{"compound": "Ba2SeH2", "space_group": "I4/mmm", "system": "-0.5% biaxial strain in the (100) plane", "method": "PET-OMat-S+D3(BJ) (machine-learned potential)", "energy relative to the unstrained cell [meV/atom]": 0.299, "mean in-plane stress, positive in tension [GPa]": -0.402}
{"compound": "MgLa2SiO6", "space_group": "I4/m", "system": "+2.4% biaxial strain in the (001) plane, other dimensions held", "method": "r2SCAN meta-GGA", "energy relative to the unstrained cell [meV/atom]": 16.11, "mean in-plane stress, positive in tension [GPa]": 9.088}